beta-gallium(III) oxide in C2/m, Gd_Ga, neutral defect on the octahedrally coordinated Ga site / HSE06 (partly with r²SCAN force constants) + T-matrix (remark: not checked against measurements) / lowest resonance frequency in phonon scattering from the phase shifts, including broad resonances 2.0 THz
iridium in Fm-3m, brittle cleavage along a (111) sheet of Bi solutes occupying Ir lattice sites, Bi coverage 3.91 atoms nm⁻² or 1 per 4 primitive 1×1 cells, no net cell charge, cleavage through a 2.22 Å interlayer gap, Bi on the relaxed free surface after separation / r²SCAN / Bader charge on Bi 0.67 e / nearest Bi–Ir separation 2.835 Å / height h_Bi above the highest host surface atom 1.16 Å
reaction MoO2F2(g) + Si2Cl6(g) → MoO2(SiCl3)F(g) + SiCl3F(g) / ωB97X-D3(BJ) / length of the newly formed Si–F bond in the second product 1.58 Å / Mayer bond index for the Si-F bond formed in the second product 1.18 / q_Hirshfeld(Si) in product 2 0.42 e
NO adsorbate on a bare m-HfO2(001) slab, molecularly adsorbed at 0.95 per nm² / r²SCAN+rVV10 (remark: the surface is metastable, as it has a lower form; a bond of the surface opens) / E_def,surf 3.37 eV / deformation energy of the adsorbate 1.88 eV / adsorbate-surface interaction energy E_int at the adsorbed geometry -6.46 eV / nonlocal correlation contribution to the adsorption energy (dispersion) -0.20 eV / ΔZPE of adsorption 0.07 eV / maximum harmonic frequency of the adsorbate 1238 1/cm
isolated Cu adatom on a pseudomorphic Ru monolayer on Ta(110) / transition-state theory on PBEsol (remark: not checked against measurements; the clean slab's structure differs between functionals; the added element's arrangement is assumed; the prefactor is assumed, and may be tenfold off) / per-path rate constant for adatom exchange with a surface atom at 25 °C 1400 s⁻¹ / per-path rate constant for adatom exchange with a surface atom at 100 °C 160000 s⁻¹ / per-path rate constant for adatom exchange with a surface atom at 250 °C 3.5e+07 s⁻¹ / per-path rate constant for adatom exchange with a surface atom at 400 °C 7.6e+08 s⁻¹
α-Al2O3 in R-3c, Y on Al's site next to interstitial H, charge -1, atom: Al with 1 H at 1.59 Å and 6 O at 1.91 to 2.10 Å, 1.6 Å from the defect / r²SCAN / ground-state q_Bader(Al) 2.50 e / defect-induced change in the Bader charge on aluminum -0.01 e
an O vacancy with added NH near the interface of amorphous La2O3 on amorphous SiO2, 1.8 Å into the amorphous La2O3 from interface 1 / HSE06 (remark: one site in one model; this method missed its lab check) / isotropic La-139 hyperfine coupling constant of the atom with the largest spin density, charge state -1 142.9 MHz
a-In2O3:H_i, sample #5, 180 atoms / HSE06 + transition-state theory with r²SCAN prefactors (remark: a learned potential made the glass; the activation energy is too high, to judge by measurements) / log10 of the pre-exponential factor of the diffusion coefficient in cm²/s, q = +1, from 100 to 400 °C -1.2
H-terminated Si(110) except at the reaction site, reaction AsH2C(CH3)3(g) → AsHC(CH3)3* + H* (dissociative adsorption) at two top atoms that face each other across a trough (bare Si and bare Si), periodic surface cell, 1.25 nm² / HSE06-D3(BJ)//r²SCAN+rVV10 (remark: not checked against measurements) / product energy referenced to the separated reactants -2.85 eV
amorphous InGaZnO4 surface carrying 6.9 × 10¹⁴ OH/cm², band of the antisymmetric deformation of CH3 bonded to Ga (2 modes per cell) at the reacting site after the step O-GaMe2* + H2O → O-GaMe(OH)* + CH4 (earlier: GaMe3 binds at O-H and loses Me as CH4), supercell cross-section 1.2 nm² / r²SCAN+rVV10 (remark: such values missed their lab check in r2SCAN+rVV10; one small patch, and a learned potential made the glass; the product may have lower forms) / harmonic vibrational frequency of the band's lowest mode 1448 1/cm / harmonic frequency ω of the band's highest-frequency mode 1453 1/cm
adsorbed SiCl4 → adsorbed SiCl3 + adsorbed Cl on Ni/Si-terminated NiSi(111) bearing 0.6 iPr-dad ligands per nm², 1.54 nm² cell, iPr-dad: 1,4-diisopropyl-1,4-diazabutadiene / RPBE//rev-vdW-DF2 (remark: the saddle is mainly another motion than the bond's breaking; the reactant is unbound in this method, so this means little) / E_TS − E_IS, with the adsorbed reactant as initial state 0.72 eV
interstitial H in amorphous In-Si-Zn oxide (In:Si:Zn = 3:1:2), mean over sites / DD-PBE0 (remark: a learned potential made the glass; not checked against measurements; leaves out levels buried in the valence band, so may be too shallow; some of its traps are shallow in r2SCAN, and may ionise in a larger cell) / E_KS − E_CBM of the filled defect level, charge -1, hydroxyl plus two trapped electrons -1.80 eV